| Formula | Symmetry | System | Functional | Result | measured |
|---|---|---|---|---|---|
| ZnAl2GeO6 | P-6m2 | - | DFT-r2SCAN | density 4.604 g/cm³; mean distance to the nearest neighbour 1.846 Å; lattice constant a 3.125 Å; lattice constant c 12.28 Å; mean distance from the Al site to its 6 nearest neighbours 2.038 Å | - |
| PdAg7 | Pmm2 | - | DFT-PBEsol | density 10.93 g/cm³; mean distance to the nearest neighbour 2.818 Å; lattice constant a 2.850 Å; lattice constant b 4.672 Å; lattice constant c 9.828 Å; mean distance from the Pd site to its 12 nearest neighbours 2.833 Å | - |
| Sn2CdSeTe2 | P21/m | - | DFT-PBE | density 6.345 g/cm³; mean distance to the nearest neighbour 3.036 Å; lattice constant a 7.595 Å; lattice constant b 4.398 Å; lattice constant c 10.72 Å; β of the conventional cell 90.07 ° | - |
| ScIn2GaO6 | R-3 | R-3 order with 0% unlike pairs | DFT-PBE | density 6.028 g/cm³; mean distance to the nearest neighbour 2.054 Å; lattice constant a 5.392 Å; lattice constant c 28.90 Å | - |
| half-Heusler TiPtGe | F-43m | biaxially strained by -0.8% in the (001) plane | DFT-PBEsol | density 10.17 g/cm³; mean distance to the nearest neighbour 2.558 Å; shortest distance from Pt to its first shell of neighbours 2.558 Å; longest distance from Pt to its first shell of neighbours 2.558 Å; strain normal to the (001) plane 1.018 % | - |
| CuTiF6 | P-1 | - | DFT-PBEsol | density 3.554 g/cm³; mean distance to the nearest neighbour 1.873 Å; lattice constant a 5.091 Å; lattice constant b 5.232 Å; lattice constant c 5.298 Å; mean distance from the Ti site to its 6 nearest neighbours 1.874 Å | - |
| Al5BN3Sb3 | Cm | at 3 gigapascals | DFT-r2SCAN | density 4.799 g/cm³; mean distance to the nearest neighbour 2.057 Å; mean distance from the Sb site to its 4 nearest neighbours 2.778 Å | - |
| fluorite-type PtAl2 | Fm-3m | +2% biaxial strain in the (001) plane | DFT-PBEsol | density 7.937 g/cm³; mean distance to the nearest neighbour 2.568 Å; shortest distance from Pt to its first shell of neighbours 2.568 Å; longest distance from Pt to its first shell of neighbours 2.568 Å; strain normal to the (001) plane -2.265 % | unstrained PtAl2 (Fm-3m): density = 7.963 g/cm³ (X-ray) |
| Mo4AlSe8 | F-43m | - | DFT-PBEsol | density 6.679 g/cm³; mean distance to the nearest neighbour 2.434 Å; lattice constant a 10.12 Å; mean distance from the Al site to its 4 nearest neighbours 2.400 Å | - |
| ordered Al0.5Ga0.5Sb | P-4m2 | - | DFT (LDA) | density 5.029 g/cm³; mean distance to the nearest neighbour 2.629 Å; lattice constant a 4.300 Å; lattice constant c 6.075 Å; mean distance from the Sb site to its 4 nearest neighbours 2.632 Å | - |
| W2F5 | P4/mmm | - | DFT-PBEsol | density 6.224 g/cm³; mean distance to the nearest neighbour 1.970 Å; lattice constant a 5.630 Å; lattice constant c 3.895 Å; mean distance from the W site to its first shell of neighbours 1.982 Å | - |
| BiVTe4 | C2/m | - | DFT-PBEsol | density 7.571 g/cm³; mean distance to the nearest neighbour 2.896 Å; lattice constant a 6.730 Å; lattice constant b 3.855 Å; lattice constant c 13.23 Å; β of the conventional cell 100.0 ° | - |
| CaZnO2 | R3m | R3m site ordering, fraction of unlike pairs = 38% | DFT-r2SCAN | density 4.937 g/cm³; mean distance to the nearest neighbour 2.238 Å; lattice constant a 3.225 Å; lattice constant c 61.60 Å | - |
| HgZnTe2 | P63mc | - | DFT-PBEsol | density 6.938 g/cm³; mean distance to the nearest neighbour 2.679 Å; lattice constant a 4.443 Å; lattice constant c 14.59 Å; mean distance from the Te site to its 4 nearest neighbours 2.729 Å | - |
| Ba3CdF8 | Pm-3m | - | DFT-PBE | density 5.063 g/cm³; mean distance to the nearest neighbour 2.529 Å; lattice constant a 6.054 Å; mean distance from the Ba site to its 8 nearest neighbours 2.671 Å | - |
| GeSn3S7Se | P3m1 | - | PBE+D3(BJ) | density 4.570 g/cm³; mean distance to the nearest neighbour 2.558 Å; lattice constant a 3.627 Å; lattice constant c 23.35 Å; mean distance from the Ge site to its 6 nearest neighbours 2.532 Å | - |
| Na3NbO8 | I-42m | - | DFT-PBE | density 3.074 g/cm³; mean distance to the nearest neighbour 1.764 Å; lattice constant a 6.214 Å; mean distance from the Na site to its first shell of neighbours 2.761 Å | - |
| PtIr3 | P2/m | - | DFT-PBE | density 21.13 g/cm³; mean distance to the nearest neighbour 2.662 Å; lattice constant a 2.724 Å; lattice constant b 4.764 Å; lattice constant c 4.675 Å; β of the conventional cell 91.16 ° | - |
| RuMnCoSi | F-43m | - | DFT-PBEsol | density 8.611 g/cm³; mean distance to the nearest neighbour 2.478 Å; lattice constant a 5.723 Å; mean distance from the Mn site to its 8 nearest neighbours 2.478 Å | - |
| Sr4RhSbO8 | C2/m | - | DFT-PBEsol | density 5.916 g/cm³; mean distance to the nearest neighbour 2.118 Å; lattice constant a 13.08 Å; lattice constant b 4.003 Å; lattice constant c 7.915 Å; β of the conventional cell 107.8 ° | - |
| Bi2GaInO6 | P-6m2 | - | DFT-PBEsol | density 8.082 g/cm³; mean distance to the nearest neighbour 2.092 Å; lattice constant a 3.675 Å; lattice constant c 12.27 Å; mean distance from the In site to its 2 nearest neighbours 2.121 Å | - |
| ScY2AlO6 | P-6m2 | - | DFT-r2SCAN | density 4.536 g/cm³; mean distance to the nearest neighbour 2.012 Å; lattice constant a 3.525 Å; lattice constant c 11.77 Å; mean distance from the Y site to its 6 nearest neighbours 2.275 Å | - |
| In2STe2 | R3m | - | PBE+D3(BJ) | density 6.338 g/cm³; mean distance to the nearest neighbour 2.801 Å; lattice constant a 4.077 Å; lattice constant c 28.23 Å; mean distance from the In site to its first shell of neighbours 2.846 Å | - |
| Sb2CuSn | Fm-3m | - | DFT-PBEsol | density 7.788 g/cm³; mean distance to the nearest neighbour 3.089 Å; lattice constant a 7.134 Å; mean distance from the Sb site to its 8 nearest neighbours 3.089 Å | - |